DFT results

compound, symmetry, case, theory, result, experimental value
SrSnSe₂, "Imma, no. 74", -, PET-MAD-S 1.6 (machine-learned potential), polycrystalline shear wave velocity 2.346 km s⁻¹; θD from the mean sound velocity 251.8 K, -
Ta (tantalum), "Im-3m, no. 229", -, LDA, bulk modulus K 224 GPa, "bulk modulus = 192 GPa (bcc, Vinet fit, Ar pressure medium, high-pressure XRD)"
HfTiS₄, "P2/m, no. 10", under an applied pressure of 2 GPa, SevenNet-0+D3(BJ) (machine-learned potential), average volume per atom 18.8 Å^3/atom, -
Sb2SSeTe, R3m, "+1.5% biaxial strain in the (0001) plane, other dimensions held", revPBE+D3(BJ), harmonic mean of the directional hole effective masses 0.229 m₀, -